Computed values

r²SCAN predicts that the (10-10) surface of CaLuHg6 in P-6m2 has a specific surface energy of 0.56 J/m².
r2SCAN+rVV10 predicts that the (10-11) surface of SrIn12O19 in P63/mmc (remark: may be polar) has a specific surface energy of 1.69 J/m².
r²SCAN gives the (100) surface of BaRhCd in C2/m a specific surface energy of 0.44 J/m².
r²SCAN gives a (0001)-oriented hexagonal ZrNiGa surface in P-62m (no spin) a specific surface energy of 2.14 J/m².
r²SCAN predicts that a (110)-oriented beta1-NiZn surface in P4/mmm (no spin) has a specific surface energy of 1.89 J/m².
r²SCAN gives a (10-12)-oriented hexagonal ScHf3Zr2 surface in P-62m a specific surface energy of 2.02 J/m².
r²SCAN gives a (10-12)-oriented hexagonal HfMoN2 surface in P6_3/mmc a specific surface energy of 0.58 J/m².
r²SCAN predicts that a (10-10)-oriented hexagonal Ba3As2P surface in P-62m has a specific surface energy of 0.73 J/m².
r²SCAN gives a (301)-oriented tetragonal tribarium silicate surface in I4/mcm (remark: may be polar) a specific surface energy of 0.89 J/m².
r2SCAN+rVV10 predicts that a (102)-oriented tetragonal LiCd2InTe4 surface in I-42m has a specific surface energy of 0.41 J/m².
r²SCAN gives the (11-23) surface of Zr2NiAl3 in R-3m a specific surface energy of 1.92 J/m².
r²SCAN predicts that a (130)-oriented tetragonal Zr3Si surface in P4_2/n has a specific surface energy of 1.99 J/m².